Ca4ZnCd3Si4 (Imm2); vdW-DF-C09 (remark: doubtful: it includes the strain energy of another functional's geometry); energy of mixing from CaZnSi and CaCdSi in the P63/mmc structure: 8.887 meV/atom